First-principles data

| Formula | Case | Method | Remark | Log10 of the uptake rate on hydroxylated Si over that on SiOCH (150 °C) | Log10 of the uptake rate on hydroxylated Si over that on SiOCH (250 °C) | Log10 of the uptake rate on hydroxylated Si over that on SiOCH (350 °C) |
|---|---|---|---|---|---|---|
| Si(100)-(2×1), with one OH and one H on each dimer, and every OH on the same side of the row versus methylated amorphous SiO2 (a model of SiOCH), with 2.8 Si-CH3 and 1.4 OH per nm² | initial uptake of bis(ethylcyclopentadienyl)ruthenium after the inhibitor (dimethylamino)trimethylsilane (100 Pa; a full layer wherever it stays), precursor at 10 Pa | transition-state theory on r²SCAN+rVV10 (no better than guessing on published processes) | this method missed its lab check on sticking probabilities; first steps on ideal surfaces, not a film's selectivity; one patch of a glass that a learned potential made; the slab may have a lower form; this approach missed its lab check on selectivity; uptake on hydroxylated Si may be too low | -53.1 | -44.4 | -38.2 |